Simulation summary

At the SCAN+rVV10 level, Mg2PtAg [P4/mmm] shows a calculated band gap of 0.0 eV. According to evGW0@r2SCAN, ordered Cd₀.₆Hg₀.₄S₀.₈Te₀.₂ [No. 44] has a calculated band gap of 0.7 eV. According to HSE, Fe2AgAl3 [P4/mmm] has a calculated band gap of 0.0 eV. According to DD-PBE0, Y4SeS3Cl4 [Fmm2] has a calculated band gap of 4.4 eV. At the vdW-DF2 level, Ga2TeS4 [C2/m] shows a calculated band gap of 1.2 eV. At the HISS level, ordered AlAs₀.₆Sb₀.₄ [No. 160] shows a calculated band gap of 1.6 eV. According to r2SCAN+D4, BaSi₂ [No. 212] (+2.4% (001) biaxial strain) (remark: doubtful: the gap is so narrow that the bands may be crossed or inverted) has a calculated band gap of 0.1 eV. When unstrained BaSi2 (orthorhombic, BaSi2 type, Pnma) is measured, the band gap is 1.3 eV (300 K, indirect; one of two listed values). According to HSE, KPN₂ [No. 227] (keeping the RbPN₂ lattice) has a calculated band gap of 3.7 eV.